Simulation summary

| formula | space group | system | theory | remark | result | experimental value |
|---|---|---|---|---|---|---|
| Al2S2Se | I41md | neutral Se-on-S antisite, 40-atom cell, from the pure elements | AM05 | doubtful: it includes the strain energy of another functional's geometry | ΔEf 0.33 eV | - |
| Nb2V3W3 | Cmmm | - | r2SCAN+SOC | - | density of states within about 0.4 eV of the Fermi energy 1.053 states/eV per atom; ΔE_mix vs. Cmmm V5W3 and Cmmm Nb5W3 41.77 meV atom⁻¹ | - |
| MnFeAs | P-62m | (10-10) surface, 5.4 Å film | hybrid DFT (HSE06) | - | net magnetization 2.33 μ_B/atom | - |
| Ti5Si2Bi | Fmmm | - | DFT-LDA | - | density of states within about 0.4 eV of the Fermi energy 1.069 states/eV per atom | - |
| Pd7Te | Fm-3m | Pt substituting for Pd (next to 10 Pd and 2 Te), 3.57% Pt | optB86b-vdW | - | density of states within about 0.4 eV of the Fermi energy 1.252 states/eV per atom | - |
| triclinic BiI2Br | #1 | - | r2SCAN+D3(BJ) | - | E_form -0.87 eV atom⁻¹ | - |
| orthorhombic RbO4Br | #62 | (100) surface plane, 9.4 Å film | PBEsol+D3(BJ) | - | calculated band gap Eg 3.66 eV | - |
| tetragonal Cu2O | #96 | (100) surface plane, 3.7 Å film | hybrid DFT (HSE06) | doubtful: a label or description may not fit the structure that was computed | CBM depth below vacuum 4.64 eV | Cu2O (cuprite, Pn-3m): electron affinity = 3.3 eV (approximate) |